Computed values

TiS₂ in R3̄m by r2SCAN+D4 → computed smallest direct bandgap minus fundamental bandgap of an isolated layer 0.32 eV, monolayer ionization potential 6.08 eV, vacuum level offset ΔE_vac between the two sides of an isolated layer 0.00 eV, computed ΔEg (free-standing 1L − bulk) 0.18 eV, net sheet magnetisation of a free-standing layer 0 μB per nm²